GGA-PBEsol predicts that Au5CoSn6 (P-3m1) has an average DOS within approximately ±0.4 eV of the Fermi level of 0.438 states/eV per atom.
GGA-PBEsol predicts that Y3Ag2AuMg3 (Amm2) has an average DOS within approximately ±0.4 eV of the Fermi level of 0.857 states/eV per atom.
r2SCAN+D3(BJ) gives the niobium molybdenum selenide NbMo3Se8 (Pmm2) an average DOS within approximately ±0.4 eV of the Fermi level of 0.301 states/eV per atom.
GGA-PBE gives the point defect Sb_As in rock-salt tin monoarsenide (Fm-3m) (with 6.25% antimony) an average DOS within approximately ±0.4 eV of the Fermi level of 0.392 states/eV per atom.
TPSS gives ordered Hf0.5Ti0.5Si2 (Pm) an average DOS within approximately ±0.4 eV of the Fermi level of 0.285 states/eV per atom.
GGA-PBE predicts that Ta2NbVN4 (Cm) has an average DOS within approximately ±0.4 eV of the Fermi level of 0.120 states/eV per atom.
r²SCAN predicts that the point defect N_C (site 1 of 2) in Si3CGe2 (Cm) (sublattice concentration 1/6) has an average DOS within approximately ±0.4 eV of the Fermi level of 0.108 states/eV per atom.
GGA-PBE gives an ultrathin sheet of TiWS2Se2 an average DOS within approximately ±0.4 eV of the Fermi level of 0.466 states/eV per atom.
r2SCAN+rVV10 predicts that a neutral O vacancy (4-fold site) in SrIrO3 (Cmcm) (30-atom cell) has an average DOS within approximately ±0.4 eV of the Fermi level of 0.489 states/eV per atom.
r²SCAN predicts that ordered Hf0.6Zr0.4N (C2/m) has an average DOS within approximately ±0.4 eV of the Fermi level of 0.300 states/eV per atom.
r²SCAN predicts that intermetallic LiCa (P4/mmm) has an average DOS within approximately ±0.4 eV of the Fermi level of 0.825 states/eV per atom, a Drude plasma energy ħω_p averaged over directions of 5.742 eV, an unscreened plasma energy in the basal plane of 5.740 eV, a Drude plasma frequency for light polarized along c of 5.745 eV, an orientationally averaged ρλ figure of merit of 10.97 10⁻¹⁶ Ω m² and a product of resistivity and electron mean free path in the ab plane of 10.98 10⁻¹⁶ Ω m².
GGA-PBEsol predicts that the neutral point defect Va_N in rock-salt zirconium(III) nitride (32-atom supercell) has an average DOS within approximately ±0.4 eV of the Fermi level of 0.350 states/eV per atom.
GGA-PBEsol gives intermetallic Y2Tl5In (I4/mmm) an average DOS within approximately ±0.4 eV of the Fermi level of 0.520 states/eV per atom.
RPBE predicts that Co substituting for Pd in PdCd3 (Pm-3m) (1 in 8) has an average DOS within approximately ±0.4 eV of the Fermi level of 0.379 states/eV per atom and a DOS spin polarization near EF of -16.28 %.
GGA-PBEsol predicts that intermetallic YPtCd (I4mm) has an average DOS within approximately ±0.4 eV of the Fermi level of 0.377 states/eV per atom.
WC gives vanadium substituting for Nb in NbSi3C4 (P3m1) (sublattice concentration 1/4) an average DOS within approximately ±0.4 eV of the Fermi level of 0.243 states/eV per atom, a DOS spin polarization near EF of -0.13 %, a net spin magnetization integrated over the cell of 0.485 Bohr magnetons and a largest atomic spin magnetic moment of 0.170 Bohr magnetons.
GGA-PBEsol gives the point defect Ga_Li (next to 4 Li, 1 Na and 3 Sc) in intermetallic NaLi6Sc (R-3m) (sublattice concentration 1/24) an average DOS within approximately ±0.4 eV of the Fermi level of 0.731 states/eV per atom.
WC predicts that the mercury lead sulfide HgPbS2 (P4/mmm) has an average DOS within approximately ±0.4 eV of the Fermi level of 0.217 states/eV per atom.
GGA-PBEsol gives ordered Si0.5Ge0.25Sn0.25 (R3m) (-2.4% biaxial strain in the (0001) plane) an average DOS within approximately ±0.4 eV of the Fermi level of 0.146 states/eV per atom.
GGA-PBEsol gives the point defect Zn_Pt in intermetallic Ru3Pt (Pmm2) (with 12.5% zinc) an average DOS within approximately ±0.4 eV of the Fermi level of 1.031 states/eV per atom.
GGA-PBE gives the point defect Sb_Mo in titanium niobium molybdenum nitride TiNb2MoN4 (P-6m2) (sublattice concentration 1/4) an average DOS within approximately ±0.4 eV of the Fermi level of 0.509 states/eV per atom.
GGA-PBEsol predicts that Co substituting for Pt in BaPtSi3 (I4mm) (1 in 5) has an average DOS within approximately ±0.4 eV of the Fermi level of 0.333 states/eV per atom.
GGA-PBE gives fluorite-type PtSn2 an average DOS within approximately ±0.4 eV of the Fermi level of 0.372 states/eV per atom.
GGA-PBEsol gives intermetallic ThRhAl (P31m) an average DOS within approximately ±0.4 eV of the Fermi level of 0.656 states/eV per atom.